r2SCAN+rVV10 run on hexagonal LaBaPI2 (P-6m2), pressurized to 6 GPa finished: mean atomic volume = 39.1 Å^3/atom
revPBE+D3(BJ) run on MgPbS2 (P4/mmm) finished: mean atomic volume = 22.1 Å^3/atom